TaNb₂P₃ in P3m1 | DFT (PBEsol) | density of states N(E) averaged over approximately EF ± 0.4 eV 0.542 states/eV per atom
HfMo₂ReS₈ in P3m1, -3% uniaxial strain parallel to [0001] | DFT (LDA) | density of states N(E) averaged over approximately EF ± 0.4 eV 0.286 states/eV per atom | maximum local spin moment 0.001 μB
Hf₃WGe₃Si₅ in P2, keeping the Ti₃WGe₃Si₅ lattice | DFT (PBE) | density of states N(E) averaged over approximately EF ± 0.4 eV 0.250 states/eV per atom
Pb₅Ge₂Si₅ in P3m1 | DFT (PBEsol) | density of states N(E) averaged over approximately EF ± 0.4 eV 0.346 states/eV per atom
Na₉Ga₄ in Cmcm, biaxially strained by +3% in the (001) plane, cell otherwise fixed | DFT (LDA) (remark: doubtful) | density of states N(E) averaged over approximately EF ± 0.4 eV 0.393 states/eV per atom
In₂Sc₄N₃Sb₃ in P3m1 | DFT (LDA) | density of states N(E) averaged over approximately EF ± 0.4 eV 0.452 states/eV per atom
HfMo₂N₃ in C2/m, ε_biax = +2.4% in the (010) plane | DFT (PBEsol) | density of states N(E) averaged over approximately EF ± 0.4 eV 0.374 states/eV per atom | strain energy Es 24.75 meV/atom | mean in-plane normal stress in the tension-positive convention 15.46 GPa
Fe₂GeS₄ (iron thiogermanate) in Fd3̄m, ε_biax = +0.8% in the (001) plane | DFT (PBE) | density of states N(E) averaged over approximately EF ± 0.4 eV 0.519 states/eV per atom
CdCo₂O₃ in C2/m | DFT (PBE) | density of states N(E) averaged over approximately EF ± 0.4 eV 0.627 states/eV per atom | maximum local spin moment 2.358 μB
Nb₃VO₈ in C222 | BLYP | density of states N(E) averaged over approximately EF ± 0.4 eV 0.302 states/eV per atom | spin polarization near the Fermi level -15.95 % | maximum local spin moment 0.728 μB
HfMoSi in Pnma | DFT (LDA) (remark: doubtful: the average over energy may be far from the value at the Fermi level itself, and can even change the other way) | density of states N(E) averaged over approximately EF ± 0.4 eV 0.434 states/eV per atom
ZrTa₂C₃ in P3̄m1, biaxially strained by +3.6% in the (0001) plane, cell otherwise fixed | AM05 | density of states N(E) averaged over approximately EF ± 0.4 eV 0.297 states/eV per atom